{"compound": "rhombohedral Ca1 Lu1 S1 Se1", "space_group": "R3m", "method": "HSE12s", "lowest ω_opt(Γ) (< 0 if imaginary) [cm^-1]": 135.6}
{"compound": "MoAs2", "space_group": "C2/m", "system": "+1.6% biaxial strain in the (001) plane, other dimensions held", "method": "PBEsol", "lowest ω_opt(Γ) (< 0 if imaginary) [cm^-1]": 133.8}